Computed values

Crystal & Space group & Theory & Result \\
\hline
Tl$_{3}$AlF$_{6}$ & Fm-3m & DD-r²SCANH with spin-orbit coupling & calculated energy gap 5.8 eV \\
K$_{2}$Ag(CN)$_{2}$ & I4/mmm & r2SCAN & volume per atom 24 Å3/atom \\
Ti2ReB3 & Cmcm & r2SCAN & magnetic moment per atom 0.0 Bohr magnetons per atom \\
K3NiO4 & I-42m & r2SCAN & magnetic moment per atom 0.6 Bohr magnetons per atom \\
LiB$_{6}$S$_{3}$ & R-3 & PBE & magnetic moment per atom 0.0 Bohr magnetons per atom \\
RbY$_{2}$SbSe$_{2}$ & P-3m1 & r2SCAN & density ρ 4.90 g/cc; decomposition energy (negative if stable) 14 meV per atom; cohesive energy of the solid 4.57 eV atom⁻¹ \\
Pb$_{2}$MnTcO$_{6}$ & Fm-3m & r²SCAN+rVV10 & density ρ 9.34 g/cc; decomposition energy (negative if stable) 52 meV per atom; cohesive energy of the solid 4.97 eV atom⁻¹ \\
CrWCl6 & R3 & r²SCAN with spin-orbit coupling in second variation & MAE per unit volume K from r2SCAN 2.60 MJ/m³; r2SCAN MAE per magnetic atom 1.619 meV; orbital magnetic moment of the most magnetic atom (r2SCAN) -0.018 μB \\